Calculations on an otherwise bare amorphous InGaZnO₄ slab carrying 3.4 adsorbed HBr per nm² (1.16 nm^2 surface supercell) with r2SCAN+rVV10 (remark: a rebuilt layer, which a real surface needn't reach; one patch of a glass that a learned potential made) yield an average Bader charge on added Br atoms coordinated to 1 Ga of -0.54 e and a d(Br-Ga), mean for added Br bonded to 1 Ga of 2.288 angstrom.

With transition-state theory on HSE06-D3(BJ)//r2SCAN+rVV10, we obtain for the reaction [C4H9O3P]H* + RuCp2 → [C4H9O3P]Ru(C5H5)* + CpH (RuCp2 = bis(cyclopentadienyl)ruthenium) at a full inhibitor layer of butylphosphonic acid (bound by BuPO3H2 + OH* → PC4H10O3* + H2O; 0.7 per nm²) on methylated a-SiO₂ (SiOCH model) with 2.8 Si-CH₃ and 1.4 OH per nm² (1.45 nm² periodic slab, gas held at 10 Pa) (remark: not checked against measurements; one patch of a glass that a learned potential made; the slab may have a lower form; with estimated vibrations) a log10 of the net rate per site in s⁻¹ at 150 °C, ignoring competing reactions of -18.7, a log10 of the net rate per site in s⁻¹ at 250 °C, ignoring competing reactions of -15.2 and a log10 of the net rate per site in s⁻¹ at 350 °C, ignoring competing reactions of -12.8.